Relaxed structures from a DFT study of Au on Mg's site in MgZnSe2 (P-4m2)

They can include metastable forms and reference structures, such as a clean host or a free molecule. Learned potentials proposed many of the starting structures, and made any amorphous part.

A periodic cell (AuMg11Se24Zn12, charge +1, atomic moments summing to 1.4 μB), relaxed in r2SCAN+rVV10 with forces of up to 0.13 eV/Å left:
48
Lattice="-4.0806 -8.1612 -5.8158 4.0806 -8.1612 5.8158 -8.1612 4.0806 5.8158" pbc="T T T"
Zn -6.162 -6.13 -2.845
Se -2.035 -12.263 -1.526
Se -6.132 -8.16 -1.491
Se -2.035 -8.159 -1.467
Se -6.184 -4.08 -1.503
Se -2.081 -4.07 -1.518
Mg -4.075 -12.233 -0.001
Mg -4.093 -8.162 0.036
Mg -8.247 -4.08 0.027
Mg -4.126 -4.087 0.019
Se -0.005 -10.252 1.514
Se -4.066 -10.214 1.544
Se -8.176 -6.117 1.537
Se -4.082 -6.12 1.545
Se 0.004 -6.079 1.508
Se -8.178 -2.029 1.518
Se -4.082 -2.034 1.524
Se 0.006 -14.328 1.621
Se 0.008 -1.997 1.62
Zn -6.139 -10.153 2.853
Zn -2.025 -10.217 2.918
Zn -6.124 -6.112 2.914
Zn -2.029 -6.12 2.898
Zn -6.134 -2.037 2.898
Zn -10.148 -6.098 2.978
Zn -10.148 -2.059 2.97
Zn -2.092 -2.02 2.952
Se -6.182 -12.25 4.19
Se 2.091 -8.175 4.168
Se -6.1 -8.169 4.282
Se -1.955 -8.165 4.269
Se -6.129 -4.071 4.279
Se -2.018 -4.081 4.275
Se -6.143 0.015 4.27
Mg -8.139 -8.229 5.792
Mg -4.027 -8.182 5.766
Mg 0.08 -8.162 5.824
Au 4.059 -8.165 5.813
Mg -8.137 -4.085 5.836
Mg -4.075 -4.072 5.773
Mg -4.114 0.029 5.805
Mg -8.177 0.063 5.787
Se -4.077 -6.133 7.272
Se 0.021 -6.115 7.334
Se -4.074 -2.028 7.291
Zn -6.096 -6.194 8.641
Zn -2.06 -6.169 8.644
Zn -6.097 -1.996 8.648

A periodic cell (AuMg11Se24Zn12, charge +3, atomic moments summing to 1.4 μB), relaxed in r2SCAN+rVV10 with forces of up to 0.18 eV/Å left:
48
Lattice="-4.0806 -8.1612 -5.8158 4.0806 -8.1612 5.8158 -8.1612 4.0806 5.8158" pbc="T T T"
Zn -6.406 -6.228 -2.907
Se -6.101 -4.181 -1.627
Se -2.135 -12.071 -1.523
Se -6.141 -8.18 -1.537
Se -2.021 -8.16 -1.477
Se -2.029 -4.155 -1.45
Mg -8.176 -8.131 -0.003
Mg -4.11 -8.097 -0.001
Au -11.713 -4.596 0.016
Mg -8.111 -4.105 -0.027
Mg -4.149 -4.15 0.007
Mg 0.045 -8.208 0.069
Mg 0.053 -4.128 0.082
Se -0.664 -14.544 0.893
Se -8.091 -2.008 1.427
Se -0.026 -10.313 1.539
Se -4.055 -10.138 1.5
Se -8.128 -6.1 1.52
Se -4.076 -2.097 1.504
Se 0.067 -6.179 1.627
Se -4.052 -6.122 1.558
Se -0.076 -2.153 1.727
Zn -6.085 -10.023 2.814
Zn -2.082 -10.256 2.922
Zn -6.085 -6.069 2.911
Zn -2.024 -6.142 2.925
Zn -10.132 -6.009 2.86
Zn -6.091 -2.041 2.887
Zn -2.188 -2.097 3.023
Zn -9.615 -2.096 3.213
Se -5.999 -12.134 4.122
Se -1.918 -8.211 4.252
Se -6.045 -8.107 4.29
Se -2.117 -4.131 4.325
Se -6.165 -4.046 4.281
Se -6.143 -0.016 4.299
Se 2.316 -7.504 4.905
Mg -8.162 -8.084 5.606
Mg -3.967 -8.091 5.751
Mg -4.16 -4.029 5.815
Mg -0.1 -4.001 5.825
Mg -0.071 -8.164 5.964
Se -4.108 -6.082 7.346
Se -0.198 -6.057 7.332
Se -4.067 -2.001 7.353
Zn -6.116 -6.687 8.393
Zn -6.041 -1.772 8.694
Zn -2.15 -6.15 8.798

A periodic cell (AuMg11Se24Zn12, charge -1), relaxed in r2SCAN+rVV10 with forces of up to 0.13 eV/Å left:
48
Lattice="-4.0806 -8.1612 -5.8158 4.0806 -8.1612 5.8158 -8.1612 4.0806 5.8158" pbc="T T T"
Zn -2.061 -10.203 -2.884
Zn -6.097 -6.097 -2.894
Zn -2.058 -6.088 -2.886
Se -2.027 -12.257 -1.517
Se -6.13 -8.148 -1.506
Se -2.029 -8.143 -1.512
Se -6.133 -4.053 -1.492
Se -2.039 -4.04 -1.507
Mg -4.063 -12.248 0.003
Mg -8.171 -8.138 0.01
Mg -4.076 -8.142 -0.008
Mg -0.001 -8.148 0.012
Mg -8.208 -4.061 0.004
Mg -4.08 -4.053 0.011
Mg -0.002 -4 0.019
Se -4.064 -10.187 1.505
Se -0.015 -10.211 1.495
Se -8.171 -6.101 1.542
Se -4.086 -6.106 1.532
Se -0.015 -6.089 1.501
Se -8.169 -2.025 1.542
Se 0.007 -14.238 1.599
Se -4.073 -2.025 1.552
Se 0.007 -2.041 1.59
Zn -6.11 -10.219 2.896
Zn -2.032 -10.202 2.904
Zn 2.021 -10.18 2.894
Zn -6.13 -6.113 2.916
Zn -2.033 -6.122 2.907
Zn 2.022 -6.132 2.906
Zn -6.124 -2.021 2.916
Zn -2.007 -2.041 2.925
Se -6.081 -12.233 4.233
Se 1.991 -8.16 4.222
Se -6.117 -8.163 4.281
Se -2.032 -8.16 4.294
Se -6.119 -4.069 4.3
Se -2.042 -4.094 4.313
Se -6.126 0.02 4.294
Au -8.175 -12.206 5.792
Mg -8.153 -8.213 5.825
Mg -4.08 -8.16 5.812
Mg 0.042 -8.161 5.809
Mg -4.081 -4.076 5.835
Se -4.08 -6.126 7.337
Se 0.026 -6.125 7.339
Se -4.087 -2.023 7.335
Zn -2.022 -6.094 8.718

A periodic cell (AuMg11Se24Zn12, atomic moments summing to 0.7 μB), relaxed in r2SCAN+rVV10 with forces of up to 0.13 eV/Å left:
48
Lattice="-4.0806 -8.1612 -5.8158 4.0806 -8.1612 5.8158 -8.1612 4.0806 5.8158" pbc="T T T"
Zn -2.062 -10.181 -2.897
Zn -6.1 -6.15 -2.904
Se -2.043 -12.272 -1.552
Se -6.136 -8.161 -1.496
Se -2.024 -8.163 -1.497
Se -6.133 -4.095 -1.531
Se -2.051 -4.073 -1.506
Mg 0.014 -8.173 0.02
Mg -8.186 -8.133 0.005
Mg -4.079 -8.145 0.001
Mg -8.201 -4.062 -0.012
Mg -4.102 -4.077 0.01
Mg -0.009 -4.009 0.009
Se -0.013 -10.272 1.474
Se -4.043 -10.198 1.496
Se -8.191 -6.095 1.527
Se -4.087 -6.115 1.538
Se 0.004 -6.098 1.513
Se -8.149 -2.026 1.518
Se -4.095 -2.04 1.542
Se 0.079 -14.311 1.602
Se -0.074 -2.005 1.613
Zn -6.092 -10.163 2.843
Zn -2.018 -10.221 2.901
Zn -6.142 -6.095 2.906
Zn -2.031 -6.132 2.902
Zn -6.132 -2.013 2.917
Zn -2.099 -2.057 2.973
Zn -10.131 -2.039 2.961
Se -6.122 -12.166 4.227
Se 2.011 -8.241 4.194
Se -6.099 -8.151 4.261
Se -1.997 -8.177 4.273
Se -6.125 -4.06 4.291
Se -2.043 -4.112 4.311
Se -6.138 0.042 4.29
Mg -8.144 -8.252 5.769
Mg -4.051 -8.166 5.783
Mg 0.045 -8.176 5.82
Au 4.028 -8.146 5.797
Mg -4.089 -4.084 5.817
Mg 0.014 -4.092 5.811
Se -4.073 -6.136 7.315
Se 0.022 -6.126 7.341
Se -4.075 -2.028 7.314
Zn -6.136 -6.189 8.651
Zn -2.048 -6.08 8.714
Zn -6.101 -2.073 8.701

A periodic cell (AuMg11Se24Zn12, charge +2, atomic moments summing to 0.7 μB), relaxed in r2SCAN+rVV10 with forces of up to 0.13 eV/Å left:
48
Lattice="-4.0806 -8.1612 -5.8158 4.0806 -8.1612 5.8158 -8.1612 4.0806 5.8158" pbc="T T T"
Zn -6.167 -6.161 -2.85
Se -2.048 -12.253 -1.536
Se -6.135 -8.161 -1.48
Se -2.033 -8.163 -1.457
Se -6.177 -4.097 -1.528
Se -2.089 -4.08 -1.518
Mg -4.083 -12.222 0.002
Mg -4.093 -8.154 0.042
Mg -8.234 -4.071 0.025
Mg -4.137 -4.095 0.023
Au -0.007 -0.007 0.002
Se -0.002 -10.268 1.512
Se -4.052 -10.208 1.543
Se -8.189 -6.107 1.539
Se 0.02 -6.075 1.528
Se -8.166 -2.017 1.512
Se -4.104 -2.036 1.521
Se 0.054 -14.365 1.623
Se -4.086 -6.118 1.551
Se -0.066 -1.954 1.637
Zn -6.122 -10.096 2.822
Zn -2.02 -10.221 2.919
Zn -6.129 -6.09 2.913
Zn -2.032 -6.117 2.89
Zn -6.141 -2.018 2.91
Zn -10.159 -6.074 2.963
Zn -10.099 -2.07 2.988
Zn -2.161 -2.021 2.985
Se -6.2 -12.182 4.194
Se 2.118 -8.216 4.179
Se -1.933 -8.164 4.253
Se -6.082 -8.147 4.281
Se -6.132 -4.053 4.278
Se -2.019 -4.087 4.274
Se -6.148 0.043 4.278
Mg -8.13 -8.233 5.763
Mg -4.003 -8.17 5.762
Mg 0.078 -8.16 5.84
Mg -8.128 -4.085 5.837
Mg -4.08 -4.064 5.764
Mg -4.121 0.041 5.809
Mg -8.183 0.074 5.783
Se -4.075 -6.118 7.272
Se 0.016 -6.102 7.339
Se -4.068 -2.024 7.295
Zn -6.094 -6.228 8.62
Zn -2.075 -6.152 8.646
Zn -6.072 -1.989 8.653

A periodic cell (AuMg11Se24Zn12, atomic moments summing to 0.7 μB), relaxed in r2SCAN+rVV10 with forces of up to 0.16 eV/Å left:
48
Lattice="-4.0806 -8.1612 -5.8158 4.0806 -8.1612 5.8158 -8.1612 4.0806 5.8158" pbc="T T T"
Zn -2.065 -10.213 -2.864
Zn -6.101 -6.192 -2.93
Zn -2.029 -6.138 -2.883
Se -2.047 -12.3 -1.529
Se -6.165 -8.184 -1.491
Se -2.043 -8.175 -1.498
Se -6.143 -4.137 -1.546
Se -2.073 -4.105 -1.508
Mg -4.098 -8.165 -0.006
Mg -0.011 -8.203 0.029
Mg -8.206 -4.085 -0.015
Mg -4.12 -4.105 0.006
Mg -0.039 -4.067 0.017
Se 0.051 -14.394 1.543
Se -0.016 -10.295 1.494
Se -4.057 -10.215 1.489
Se -8.211 -6.112 1.533
Se -4.101 -6.139 1.537
Se -0.002 -6.141 1.539
Se -4.131 -2.064 1.536
Se -8.179 -2.049 1.513
Se -0.104 -2.102 1.678
Zn -6.118 -10.123 2.806
Zn -2.033 -10.252 2.9
Zn 2.013 -10.256 2.882
Zn -2.05 -6.168 2.907
Zn 2.052 -6.2 2.926
Zn -6.152 -6.102 2.907
Zn -6.166 -2.028 2.919
Zn -2.168 -2.084 2.997
Se -6.079 -12.169 4.149
Se 2.094 -8.258 4.267
Se -6.118 -8.156 4.265
Se -2.002 -8.212 4.278
Se -6.152 -4.073 4.294
Se -2.07 -4.145 4.319
Se -6.173 0.029 4.288
Mg -8.152 -8.28 5.795
Mg -4.062 -8.189 5.778
Mg 0.061 -8.203 5.802
Mg -4.114 -4.109 5.821
Mg -0.006 -4.115 5.811
Mg -4.141 0.017 5.818
Au -7.942 3.834 5.821
Se -4.105 -6.163 7.312
Se 0.008 -6.158 7.329
Se -4.106 -2.043 7.308
Zn -2.07 -6.119 8.676

A periodic cell (AuMg11Se24Zn12, charge -1), relaxed in r2SCAN+rVV10 with forces of up to 0.17 eV/Å left:
48
Lattice="-4.0806 -8.1612 -5.8158 4.0806 -8.1612 5.8158 -8.1612 4.0806 5.8158" pbc="T T T"
Zn -2.107 -10.213 -2.911
Zn -6.142 -6.104 -2.838
Zn -2.013 -6.116 -2.826
Se -2.058 -12.276 -1.542
Se -6.141 -8.171 -1.491
Se -2.038 -8.179 -1.487
Se -6.164 -4.054 -1.457
Se -2.046 -4.055 -1.478
Au -0.21 -15.921 -0.066
Mg -0.022 -12.339 -0.017
Mg -4.091 -8.161 0.012
Mg -0.003 -8.171 0.023
Mg -8.249 -4.078 0.019
Mg -4.099 -4.066 0.03
Mg -0.008 -3.975 0.048
Se -4.07 -10.21 1.523
Se -0.025 -10.243 1.486
Se -8.186 -6.124 1.549
Se -4.095 -6.123 1.546
Se -0.044 -6.089 1.485
Se -0.003 -1.943 1.523
Se -8.172 -2.04 1.556
Se -4.072 -2.034 1.563
Se 0.005 -14.162 1.712
Zn -6.117 -10.262 2.914
Zn -2.027 -10.219 2.913
Zn -6.145 -6.135 2.921
Zn -2.039 -6.136 2.921
Zn 1.995 -6.147 2.874
Zn -1.975 -2.05 2.904
Zn -6.121 -2.038 2.924
Se 1.926 -8.191 4.171
Se -6.158 -12.252 4.285
Se -6.129 -8.189 4.283
Se -2.039 -8.175 4.304
Se -6.127 -4.089 4.303
Se -2.04 -4.097 4.307
Se -6.14 0.004 4.303
Mg -4.092 -8.182 5.813
Mg 0.033 -8.166 5.831
Mg -4.083 -4.089 5.827
Mg 0.009 -4.102 5.826
Mg -4.102 0 5.834
Se -4.085 -6.143 7.328
Se -4.093 -2.048 7.34
Se 0.009 -6.13 7.363
Zn -6.145 -6.157 8.688
Zn -2.048 -6.097 8.739

A periodic cell (AuMg11Se24Zn12, charge -1), relaxed in r2SCAN+rVV10 with forces of up to 0.16 eV/Å left:
48
Lattice="-4.0806 -8.1612 -5.8158 4.0806 -8.1612 5.8158 -8.1612 4.0806 5.8158" pbc="T T T"
Zn -6.067 -6.129 -2.959
Zn -2.087 -6.127 -2.959
Se -2.032 -12.285 -1.554
Se -2.066 -4.08 -1.569
Se -6.132 -8.171 -1.539
Se -2.04 -8.16 -1.539
Se -6.138 -4.098 -1.538
Mg -8.225 -4.101 -0.054
Au -0.273 -0.271 -0.084
Mg -4.086 -8.187 -0.028
Mg -4.09 -4.095 -0.024
Se -0.027 -10.266 1.437
Se -0.031 -6.114 1.442
Se 0.003 -14.365 1.492
Se -4.07 -10.231 1.491
Se -8.169 -6.132 1.504
Se -4.077 -6.144 1.506
Se -8.169 -2.068 1.499
Se -4.071 -2.066 1.52
Se 0.012 -2.144 1.614
Zn -6.115 -10.282 2.889
Zn -2.022 -10.234 2.874
Zn -6.128 -6.154 2.88
Zn -10.192 -6.133 2.92
Zn -2.021 -6.149 2.883
Zn -6.129 -2.058 2.88
Zn -2.026 -2.072 2.919
Se 1.906 -8.173 4.098
Se -6.121 -8.203 4.246
Se -6.161 -12.278 4.252
Se -2.028 -8.194 4.261
Se -6.125 -4.108 4.263
Se -2.05 -4.128 4.296
Se -6.132 -0.013 4.253
Mg -8.158 -8.282 5.793
Mg -4.079 -8.201 5.769
Mg 0.047 -8.195 5.789
Mg -8.168 -4.106 5.791
Mg -4.096 -4.116 5.806
Mg 0.015 -4.121 5.792
Mg -4.096 -0.008 5.785
Mg -8.187 0.052 5.765
Se -4.077 -6.169 7.298
Se 0.024 -6.157 7.311
Se -4.079 -2.053 7.293
Zn -6.146 -6.152 8.641
Zn -6.142 -2.035 8.641
Zn -2.02 -6.108 8.695

A periodic cell (AuMg23Se48Zn24, charge -1), relaxed in r2SCAN+rVV10:
96
Lattice="0 8.1612 11.6317 8.1612 -12.2419 0 8.1612 12.2419 0" pbc="T T T"
Mg 8.161 -8.221 0.005
Mg 4.064 -4.073 0.003
Mg 8.16 -4.09 0.004
Mg 12.255 -4.074 0.003
Mg 4.024 -0.003 -0.001
Mg 12.255 4.066 -0.001
Mg 8.16 8.219 0.009
Se 8.161 -6.134 1.515
Se 4.07 -2.042 1.537
Se 8.161 -2.042 1.524
Se 12.254 -2.042 1.537
Se 4.07 2.037 1.534
Se 8.161 2.035 1.516
Se 12.254 2.036 1.534
Se 4.08 6.116 1.52
Se 8.161 6.126 1.509
Se 12.242 6.116 1.518
Se 8.161 -10.185 1.571
Se 8.163 10.195 1.562
Zn 6.124 -6.125 2.903
Zn 10.198 -6.126 2.904
Zn 6.114 -2.041 2.898
Zn 10.209 -2.042 2.898
Zn 2.009 2.045 2.914
Zn 6.117 2.035 2.892
Zn 10.207 2.035 2.891
Zn 14.314 2.044 2.915
Zn 6.127 6.119 2.899
Zn 10.197 6.12 2.898
Zn 6.159 10.193 2.913
Zn 10.168 10.192 2.913
Se 6.122 -4.081 4.285
Se 10.198 -4.081 4.285
Se 2.042 -0.001 4.299
Se 6.124 0.001 4.285
Se 10.198 0.001 4.284
Se 14.281 0 4.301
Se 2.051 4.093 4.309
Se 6.131 4.071 4.282
Se 10.19 4.072 4.28
Se 14.271 4.094 4.307
Se 6.116 8.139 4.303
Se 10.207 8.139 4.304
Mg 8.16 -8.159 5.818
Mg 8.159 -4.085 5.817
Mg 4.075 0.003 5.809
Mg 8.161 -0.004 5.815
Mg 12.245 0.001 5.808
Mg 4.095 4.078 5.815
Mg 8.16 4.083 5.819
Mg 12.225 4.076 5.812
Mg 4.077 8.152 5.818
Mg 8.16 8.15 5.819
Mg 12.243 8.151 5.819
Mg 8.161 12.234 5.816
Se 8.161 -6.125 7.334
Se 8.162 -2.039 7.326
Se 4.086 2.038 7.346
Se 8.161 2.041 7.342
Se 12.237 2.037 7.343
Se 4.1 6.109 7.332
Se 12.222 6.105 7.332
Se 4.094 10.205 7.321
Se 8.161 10.191 7.349
Se 12.227 10.206 7.321
Se 8.163 14.276 7.346
Se 8.16 6.115 7.357
Zn 6.113 -2.071 8.712
Zn 10.209 -2.075 8.715
Zn 6.123 2.03 8.736
Zn 10.201 2.029 8.734
Zn 2.047 6.144 8.718
Zn 6.117 6.123 8.738
Zn 10.204 6.122 8.736
Zn 14.275 6.143 8.716
Zn 6.115 10.188 8.726
Zn 10.206 10.188 8.727
Zn 6.121 14.284 8.731
Zn 10.203 14.284 8.734
Se 6.125 -0.015 10.096
Se 10.197 -0.015 10.096
Se 2.036 4.085 10.099
Se 6.117 4.076 10.116
Se 10.204 4.075 10.114
Se 14.285 4.085 10.099
Se 2.07 8.156 10.055
Se 6.108 8.158 10.123
Se 10.21 8.157 10.123
Se 14.246 8.159 10.051
Se 6.116 12.234 10.107
Se 10.207 12.234 10.109
Au 8.154 -4.059 11.596
Mg 8.158 8.156 11.625
Mg 12.292 8.157 11.63
Mg 4.066 12.229 11.63
Mg 8.16 12.244 11.628

A periodic cell (AuMg23Se48Zn24, atomic moments summing to 0.7 μB), relaxed in r2SCAN+rVV10 with forces of up to 0.15 eV/Å left:
96
Lattice="0 8.1612 11.6317 8.1612 -12.2419 0 8.1612 12.2419 0" pbc="T T T"
Mg 8.161 -4.112 0.002
Mg 12.299 -0.026 0
Mg 8.171 4.103 -0.001
Se 8.17 -6.182 1.505
Se 8.153 -2.058 1.518
Se 4.043 -2.025 1.52
Se 12.243 -2.05 1.541
Se 4.101 2.045 1.53
Se 8.176 2.047 1.515
Se 12.288 2.023 1.517
Se 4.087 6.117 1.516
Se 12.246 6.119 1.51
Se 8.161 6.168 1.509
Se 8.248 -10.254 1.59
Se 8.09 10.258 1.582
Zn 6.13 -6.135 2.885
Zn 10.206 -6.13 2.891
Zn 6.102 -2.04 2.884
Zn 10.194 -2.043 2.899
Zn 6.139 2.036 2.904
Zn 10.225 2.035 2.88
Zn 14.323 2.008 2.906
Zn 6.124 6.116 2.898
Zn 10.203 6.126 2.888
Zn 10.168 10.237 2.911
Zn 2.108 2.043 2.956
Zn 6.079 10.191 2.969
Se 6.121 -4.089 4.261
Se 10.193 -4.088 4.272
Se 2.062 0.004 4.325
Se 6.121 -0.007 4.28
Se 10.205 0.003 4.277
Se 14.284 0.002 4.318
Se 2.066 4.094 4.304
Se 6.133 4.077 4.286
Se 10.198 4.077 4.262
Se 14.302 4.067 4.271
Se 6.114 8.134 4.31
Se 10.19 8.171 4.269
Mg 8.154 -4.085 5.798
Mg 4.103 -0.003 5.84
Mg 8.162 0.006 5.801
Mg 12.236 0.016 5.815
Mg 0.013 4.069 5.808
Mg 4.1 4.091 5.833
Mg 8.172 4.085 5.817
Mg 12.242 4.062 5.78
Mg 4.063 8.15 5.816
Mg 8.164 8.158 5.825
Mg 12.242 8.153 5.793
Mg 8.17 12.238 5.837
Se 8.157 -6.129 7.316
Se 8.177 -2.037 7.311
Se 8.162 2.039 7.342
Se 12.246 2.05 7.343
Se 12.216 6.095 7.299
Se 4.113 10.209 7.31
Se 12.255 10.18 7.344
Se 4.088 2.045 7.359
Se 4.075 6.13 7.364
Se 8.165 6.121 7.356
Se 8.177 10.192 7.358
Se 8.17 14.285 7.351
Zn 6.155 -2.093 8.707
Zn 10.23 -2.02 8.67
Zn 6.13 2.019 8.74
Zn 10.204 2.049 8.718
Zn 6.122 6.12 8.739
Zn 10.209 6.121 8.731
Zn 14.264 6.073 8.658
Zn 2.014 6.163 8.727
Zn 6.129 10.189 8.73
Zn 10.219 10.196 8.741
Zn 6.126 14.274 8.726
Zn 10.205 14.306 8.744
Se 14.287 8.082 10.043
Se 6.145 -0.052 10.099
Se 10.219 -0.002 10.079
Se 2.027 4.12 10.114
Se 6.119 4.069 10.111
Se 10.204 4.08 10.109
Se 14.274 4.08 10.09
Se 2.019 8.225 10.064
Se 6.107 8.156 10.122
Se 10.225 8.156 10.121
Se 6.13 12.233 10.103
Se 10.217 12.25 10.109
Mg 8.192 -0.092 11.609
Mg 4.071 4.094 11.63
Mg 12.245 4.083 11.63
Mg 4.028 8.179 11.623
Mg 8.165 8.155 11.628
Au 16.281 8.182 11.62
Mg 4.085 12.237 11.623
Mg 12.264 12.23 11.627
Mg 8.141 16.406 11.625

A periodic cell (AuMg23Se48Zn24, charge -1), relaxed in r2SCAN+rVV10:
96
Lattice="0 8.1612 11.6317 8.1612 -12.2419 0 8.1612 12.2419 0" pbc="T T T"
Mg 8.164 -8.229 0.014
Mg 4.064 -4.068 0.001
Mg 8.161 -4.09 0.001
Mg 12.293 0.002 0.005
Se 8.163 -10.26 1.491
Se 8.161 -6.134 1.511
Se 4.085 -2.031 1.527
Se 8.166 -2.04 1.518
Se 12.26 -2.04 1.534
Se 4.076 2.041 1.525
Se 8.163 2.039 1.508
Se 12.26 2.045 1.528
Se 4.082 6.122 1.515
Se 8.159 6.133 1.497
Se 12.243 6.123 1.514
Se 8.183 10.131 1.633
Zn 6.126 -6.121 2.899
Zn 10.198 -6.121 2.898
Zn 6.121 -2.034 2.895
Zn 10.212 -2.037 2.893
Zn 6.118 2.044 2.886
Zn 10.21 2.044 2.88
Zn 1.984 2.051 2.866
Zn 14.351 2.052 2.875
Zn 6.129 6.127 2.891
Zn 10.193 6.131 2.886
Zn 6.143 10.201 2.935
Zn 10.219 10.208 2.937
Se 6.125 -4.074 4.28
Se 10.199 -4.076 4.28
Se 2.043 0.022 4.293
Se 6.13 0.009 4.28
Se 10.204 0.009 4.275
Se 14.28 0.016 4.298
Se 2.048 4.088 4.287
Se 6.13 4.081 4.277
Se 10.186 4.081 4.266
Se 14.279 4.091 4.291
Se 6.11 8.138 4.311
Se 10.213 8.142 4.305
Mg 8.165 -8.153 5.809
Mg 8.161 -4.081 5.816
Mg 4.077 0.025 5.798
Mg 8.169 0.006 5.807
Mg 12.245 -0.001 5.81
Mg 4.087 4.089 5.805
Mg 8.161 4.09 5.812
Mg 12.227 4.07 5.789
Mg 4.072 8.154 5.824
Mg 8.162 8.157 5.818
Mg 12.25 8.156 5.818
Mg 8.162 12.239 5.813
Se 8.171 -6.122 7.333
Se 8.175 -2.028 7.319
Se 8.162 2.05 7.336
Se 12.236 2.042 7.336
Se 4.088 2.053 7.342
Se 4.087 6.114 7.34
Se 12.216 6.098 7.314
Se 4.082 10.204 7.332
Se 8.163 10.197 7.348
Se 12.222 10.224 7.306
Se 8.165 14.283 7.342
Se 8.16 6.12 7.353
Zn 10.205 -2.09 8.749
Zn 6.119 -2.013 8.68
Zn 6.125 2.045 8.731
Zn 10.201 2.034 8.73
Zn 6.115 6.129 8.73
Zn 10.205 6.126 8.732
Zn 14.273 6.131 8.691
Zn 2.048 6.179 8.75
Zn 6.114 10.192 8.721
Zn 10.208 10.193 8.728
Zn 6.12 14.288 8.722
Zn 10.205 14.295 8.73
Se 14.175 8.186 9.971
Se 6.129 0.006 10.096
Se 10.196 -0.004 10.096
Se 2.039 4.094 10.098
Se 6.117 4.087 10.114
Se 10.204 4.081 10.11
Se 14.28 4.092 10.091
Se 1.996 8.165 10.117
Se 6.103 8.163 10.117
Se 10.208 8.161 10.121
Se 6.116 12.241 10.1
Se 10.209 12.242 10.104
Mg 12.252 4.091 11.63
Au 16.07 7.9 11.581
Mg 4.013 8.168 11.612
Mg 8.154 8.159 11.619
Mg 4.068 12.234 11.625
Mg 8.16 12.249 11.622
Mg 12.255 12.234 11.626
Mg 8.156 16.389 11.623

A periodic cell (AuMg23Se48Zn24, charge -1), relaxed in r2SCAN+rVV10:
96
Lattice="0 8.1612 11.6317 8.1612 -12.2419 0 8.1612 12.2419 0" pbc="T T T"
Mg 4.063 -4.066 0.005
Mg 8.158 -4.085 0.007
Mg 12.253 -4.066 0.003
Mg 8.148 0.003 -0.001
Mg 12.286 0.003 0.012
Mg 4.059 4.074 0.001
Mg 12.25 4.074 -0.001
Mg 8.161 8.251 0.031
Se 8.158 -6.135 1.505
Se 4.068 -2.035 1.537
Se 8.16 -2.036 1.523
Se 12.256 -2.037 1.537
Se 4.082 2.039 1.532
Se 8.161 2.046 1.519
Se 12.254 2.047 1.538
Se 4.081 6.122 1.518
Se 8.158 6.14 1.506
Se 12.24 6.121 1.518
Se 8.16 10.303 1.481
Se 8.177 -10.094 1.672
Zn 6.126 -6.12 2.896
Zn 10.194 -6.121 2.894
Zn 6.111 -2.036 2.895
Zn 10.211 -2.038 2.894
Zn 6.122 2.041 2.901
Zn 10.205 2.039 2.895
Zn 14.284 2.052 2.95
Zn 6.127 6.129 2.898
Zn 10.192 6.128 2.895
Zn 6.197 10.203 2.875
Zn 10.127 10.202 2.872
Zn 2.066 2.044 2.952
Se 6.12 -4.077 4.281
Se 10.196 -4.078 4.28
Se 2.042 -0.008 4.305
Se 6.125 0.005 4.288
Se 10.199 0.004 4.285
Se 14.276 -0.005 4.306
Se 2.061 4.107 4.318
Se 6.127 4.082 4.287
Se 10.184 4.079 4.28
Se 14.261 4.11 4.323
Se 6.119 8.157 4.29
Se 10.194 8.155 4.287
Mg 8.157 -4.081 5.814
Mg 4.075 0.007 5.811
Mg 8.163 -0.001 5.817
Mg 12.242 -0.004 5.817
Mg 0.001 4.084 5.82
Mg 4.098 4.097 5.833
Mg 8.157 4.09 5.824
Mg 12.212 4.081 5.821
Mg 4.08 8.159 5.809
Mg 8.156 8.155 5.817
Mg 12.232 8.156 5.805
Mg 8.158 12.237 5.822
Se 8.17 -6.122 7.335
Se 8.163 -2.036 7.328
Se 4.084 2.044 7.347
Se 8.16 2.045 7.345
Se 12.235 2.037 7.347
Se 4.09 6.13 7.35
Se 12.211 6.114 7.333
Se 4.082 10.2 7.331
Se 12.216 10.208 7.316
Se 8.16 14.279 7.35
Se 8.155 6.123 7.363
Se 8.154 10.192 7.355
Zn 6.105 -2.063 8.696
Zn 10.205 -2.096 8.737
Zn 6.12 2.035 8.738
Zn 10.199 2.03 8.739
Zn 6.11 6.13 8.746
Zn 10.198 6.128 8.746
Zn 14.28 6.103 8.697
Zn 6.107 10.186 8.732
Zn 10.2 10.189 8.732
Zn 6.119 14.28 8.737
Zn 10.201 14.29 8.739
Zn 2.04 6.166 8.751
Se 14.187 8.141 10
Se 6.115 -0.016 10.091
Se 10.196 -0.016 10.095
Se 2.032 4.087 10.105
Se 6.116 4.08 10.117
Se 10.202 4.078 10.117
Se 14.288 4.077 10.105
Se 2.007 8.162 10.11
Se 6.098 8.162 10.132
Se 10.202 8.163 10.134
Se 6.109 12.233 10.112
Se 10.203 12.236 10.11
Au 7.964 -3.678 11.542
Mg 8.153 -0.071 11.619
Mg 4.007 8.159 11.628
Mg 8.156 12.255 11.63
